DFT results

Crystal  Symmetry  System  lab value  Method  Result
In3Bi3Se7S  R3m  +2.25% (11-20) biaxial strain  -  r2SCAN  c-axis length 20.89 Å; ρ_calc 6.035 g/cm³; ⟨dNN⟩ 2.745 Å; shortest Se nearest-neighbour distance 2.689 Å; largest Se–ligand distance in the first coordination shell 3.025 Å
NaCrSe2  P-3m1  external pressure of 4.5 GPa  NaCrSe2 (R-3m) at ambient pressure: ordered moment 2.36 μB (for Cr, powder neutron diffraction)  DSH  largest atomic spin magnetic moment 3.133 Bohr magnetons
MoMnFeZn  F-43m  -  -  PBEsol  orbital moment of the most magnetic element 0.021 Bohr magnetons
IrSnSe4  P2/m  in the IrSnS4 lattice  -  MS0  calculated energy gap 0.00 eV